DFT results

Compound	Space group	System	Theory	Result
orthorhombic BrPoSc	Pmmn, orthorhombic	2D sheet, N = 2 layers	HSE06+D3	energy of cleavage 0.18 J/m²
tetragonal AlIn4P3Sb2	I-4m2, tetragonal	-	r2SCAN+D3(BJ)-ATM	CBM effective mass 0.07 m_e